Simulation summary

cubic PbSe(111) covered by trigonal Ge2Sb2Te5(0001) | r2SCAN+rVV10 | interfacial work of separation 0.359 J m-2 | shortest distance across the interface 3.44 angstrom | dipole-induced potential shift at the interface 0.289 eV
skutterudite IrAs3(110) covered by cubic BeS(110) | r2SCAN+rVV10 | interfacial work of separation 0.670 J m-2 | shortest distance across the interface 2.22 angstrom | dipole-induced potential shift at the interface 0.00285 eV
cubic TmMg(110) covered by body-centered tetragonal In(001), fit 3 | r2SCAN+rVV10 | interfacial work of separation 1.98 J m-2 | shortest distance across the interface 3.00 angstrom | contact potential difference Φ(In) − Φ(TmMg) 0.216 eV
C2/m ZnV2O6(001) on R-3m SrCN2(01-12) | r2SCAN+rVV10 | interfacial work of separation 0.758 J m-2 | shortest distance across the interface 2.06 angstrom | dipole-induced potential shift at the interface 1.79 eV
kesterite Cu2ZnSnS4(100) covered by cubic LaRu2(100) | r2SCAN+rVV10 (remark: this method failed a lab check: work of separation) | interfacial work of separation 2.81 J m-2
cuprite Cu2O(111) covered by rhombohedral CaSnF6(01-12) | r2SCAN+rVV10 | interfacial work of separation 0.809 J m-2 | shortest distance across the interface 1.81 angstrom | dipole-induced potential shift at the interface -0.647 eV
cubic HfW2(100) covered by body-centered tetragonal In(110) | r2SCAN+rVV10 | interfacial work of separation 3.54 J m-2 | shortest distance across the interface 2.87 angstrom | contact potential difference Φ(In) − Φ(HfW2) -0.0720 eV
tetragonal FePt(100) covered by tetragonal ZrSiS(001), fit 3 | r2SCAN+rVV10 | interfacial work of separation 1.98 J m-2 | shortest distance across the interface 2.31 angstrom | contact potential difference Φ(ZrSiS) − Φ(FePt) 0.100 eV
P4/nmm NdOBr(001) on P42/mnm TiO2(100) | r2SCAN+rVV10 | interfacial work of separation 0.182 J m-2 | shortest distance across the interface 2.98 angstrom | dipole-induced potential shift at the interface -0.0167 eV
cubic InP(110) covered by hexagonal Sr(10-10), fit 4 | r2SCAN+rVV10 (remark: this method failed a lab check: work of separation) | interfacial work of separation 1.92 J m-2
BL InTeI | r2SCAN+rVV10 | work of adhesion 0.200 J m-2 | shear stiffness K_s 8.92 GPa/nm | van der Waals gap (nucleus to nucleus) 2.39 angstrom
F-43m YNiSb(100) on Fm-3m CsH(100) | r2SCAN+rVV10 | interfacial work of separation 1.15 J m-2 | shortest distance across the interface 1.58 angstrom | dipole-induced potential shift at the interface 3.40 eV
monoclinic Pd5B2(11-1) covered by monoclinic CuAl(001) | r2SCAN+rVV10 | interfacial work of separation 3.51 J m-2 | shortest distance across the interface 2.09 angstrom | contact potential difference Φ(CuAl) − Φ(Pd5B2) -0.412 eV
BL CoTe | r2SCAN+rVV10 (remark: this method failed a lab check: work of separation) | work of adhesion 0.346 J m-2
monoclinic Bi2O3(10-1) covered by cubic BaO(100) | r2SCAN+rVV10 | interfacial work of separation 0.658 J m-2 | shortest distance across the interface 2.21 angstrom | dipole-induced potential shift at the interface -1.22 eV
delafossite PtCoO2(01-12) covered by cubic Co2MnSi(110) | r2SCAN+rVV10 | interfacial work of separation 2.77 J m-2 | shortest distance across the interface 1.81 angstrom | contact potential difference Φ(Co2MnSi) − Φ(PtCoO2) -0.340 eV